{"compound": "FeCo2Al3", "space_group": "P4/mmm, No. 123", "method": "OFR2", "magnetic moment [μB/atom]": 0.06}
{"compound": "Ti5Pt5Ge2Si3", "space_group": "Imm2", "system": "Hf substituting for Ti (site 1 of 3), 20% Hf", "method": "HSE06", "lattice constant a [Å]": 4.189, "lattice constant b [Å]": 20.93, "lattice constant c [Å]": 5.933, "mean distance from the doped site to its 4 nearest neighbours [Å]": 2.614, "change in volume per atom [%]": 2.324}
{"compound": "Ta2Mo5", "space_group": "R-3m", "system": "(0001) surface, 12.8 Å film", "method": "HSEsol+SOC", "remark": "doubtful: it includes the strain energy of another functional's geometry", "surface energy [J/m2]": 3.45}
{"compound": "CrMn2Al", "space_group": "P4/mmm, No. 123", "system": "point defect Mn(Cr)⁰, 32-atom host supercell", "method": "PBEsol", "remark": "doubtful", "mean outward shift of the defect site's first shell of neighbours [Å]": 0.009, "largest shift of a host atom [Å]": 0.029}
{"compound": "pyrite-type RuO2", "method": "PBEsol", "density of states within about 0.4 eV of the Fermi level [states/eV per atom]": 0.536}
{"compound": "Au3In4Sn2", "space_group": "P-3m1, No. 164", "system": "point defect v(Sn)⁰, 36-atom host supercell", "method": "r²SCAN", "mean outward shift of the defect site's first shell of neighbours [Å]": 0.093, "largest shift of a host atom [Å]": 0.205}
{"compound": "TlCuMnSe2", "space_group": "I-4m2, No. 119", "method": "r²SCAN", "remark": "not the ground state", "lattice constant a [Å]": 4.065, "lattice constant c [Å]": 14.03}
{"compound": "CsHg2TlTeSe3", "space_group": "P1, No. 1", "method": "HSE06", "median energy of the optical transitions [eV]": 4.833}
{"compound": "Ti3Ta (100) surface", "space_group": "Imm2, No. 44", "system": "4.2 Å thick film", "method": "SOGGA", "remark": "doubtful: it includes the strain energy of another functional's geometry", "surface energy [J/m2]": 2.31}
{"compound": "FeBi2O6", "space_group": "P42/mnm", "system": "Ti substituting for Bi, 1 in 8", "method": "AM05", "density of states within about 0.4 eV of the Fermi level [states/eV per atom]": 0.286, "spin polarisation near the Fermi level [%]": -1.13, "net spin moment of the cell [μB]": 15.91, "largest spin moment on one atom [μB]": 3.763}
{"compound": "NbNiSn (110) surface", "space_group": "F-43m, No. 216", "system": "10.5 Å thick film", "method": "optB86b-vdW", "density of states within about 0.2 eV of the Fermi level [states/eV per atom]": 0.542}
{"compound": "AuInSn", "space_group": "P6_3mc, No. 186", "system": "point defect v(In)⁰, 24-atom host supercell", "method": "r²SCAN", "density of states within about 0.4 eV of the Fermi level [states/eV per atom]": 0.396}
{"compound": "Pb4SnS3Se2 (010) surface", "space_group": "Cm, No. 8", "system": "6.3 Å thick film", "method": "SevenNet-0 (machine-learned potential)", "surface energy [J/m2]": 0.33}
{"compound": "Ti3PtSe6", "space_group": "R-3, No. 148", "system": "point defect O(i)⁰, 30-atom cell, μi = μi(pure element)", "method": "vdW-DF2", "remark": "doubtful: it includes the strain energy of another functional's geometry", "formation energy [eV]": -1.27}
{"compound": "Co2Pd", "space_group": "P-62m, No. 189", "method": "r²SCAN", "volume [Å³/atom]": 12.4}
{"compound": "Pd12Ag3Cu", "space_group": "P4/mmm, No. 123", "system": "point defect v(Ag)⁰ (site 2 of 2), 32-atom cell, μi = μi(pure element)", "method": "MACE-MPA-0 (machine-learned potential)", "formation energy [eV]": 1.38}
{"compound": "RhMn3Te8", "space_group": "R-3m, No. 166", "system": "2D sheet, number of layers: 2", "method": "PBEsol+DMFT", "largest lasting moment of a d shell in the paramagnet [μB]": 3.190, "largest instantaneous moment of a d shell [μB]": 3.407}
{"compound": "Sc5AgS8", "space_group": "I-4m2", "system": "Se substituting for S (next to 4 Sc), 1 in 16", "method": "HSE06", "calculated widest gap near the Fermi level [eV]": 2.442, "calculated gap between filled and empty levels [eV]": 2.442}
{"compound": "Sr2PtNiO6 (11-20) surface", "space_group": "R-3, No. 148", "system": "5.6 Å thick film", "method": "HSEsol", "electron affinity [eV]": 4.91}
{"compound": "Sc4HfZr3Ir4Co4", "space_group": "P-43m, No. 215", "method": "PBEsol", "volume [Å³/atom]": 16.1}
{"compound": "CuCoAs", "space_group": "P4/nmm, No. 129", "method": "HSE06", "density of states within about 0.4 eV of the Fermi level [states/eV per atom]": 0.229, "spin polarisation near the Fermi level [%]": 26.79, "largest spin moment on one atom [μB]": 1.833}
{"compound": "ZrNiGe", "space_group": "P4/nmm", "system": "Bi substituting for Ge, 1 in 8", "method": "HSE06", "substitution energy [eV]": 1.43}
{"compound": "Ca3AuIn3Ge2 (10-10) surface", "space_group": "P-62m, No. 189", "system": "6.3 Å thick film", "method": "optB88-vdW", "work function [eV]": 3.62}
{"compound": "Rb3As2", "space_group": "C2/c", "system": "(110) surface, 18.9 Å film", "method": "MACE-MPA-0 (machine-learned potential)", "surface energy [J/m2]": 0.18}
{"compound": "Mg2Cd3STe4 (11-20) surface", "space_group": "R3m, No. 160", "system": "4.5 Å thick film", "method": "PET-MAD-S 1.6 (machine-learned potential)", "surface energy [J/m2]": 0.25}
{"compound": "ordered Al0.5In1.5O3", "space_group": "Cm, No. 8", "method": "MACE-MPA-0 (machine-learned potential)", "volume [Å³/atom]": 12.5}
{"compound": "Ti3AgTe6", "space_group": "R-3, No. 148", "method": "PET-OMAD-S (machine-learned potential)", "bulk modulus [GPa]": 41}
{"compound": "ordered Hg0.5Zn0.5O (110) surface", "space_group": "I-42d, No. 122", "system": "5.3 Å thick film", "method": "PBEsol+D3(BJ)", "ionization potential [eV]": 5.71}
{"compound": "KTlSe2 (100) surface", "space_group": "I4/mcm, No. 140", "system": "12.0 Å thick film", "method": "HSE06", "calculated smallest direct gap [eV]": 2.222}
{"compound": "Au4In7Bi", "space_group": "P-43m, No. 215", "system": "point defect Sn(Bi), substituted fraction x = 1/4", "method": "SevenNet-l3i5 (machine-learned potential)", "substitution energy [eV]": -0.21}
{"compound": "Hf2ZrPdNiCuAl3", "space_group": "Pm, No. 6", "method": "HISS+SOC", "calculated band gap [eV]": 0.00}
{"compound": "CaAl2Se4 (100) surface", "space_group": "I422, No. 97", "system": "14.9 Å thick film", "method": "WC", "remark": "doubtful: it includes the strain energy of another functional's geometry", "surface energy [J/m2]": 0.20}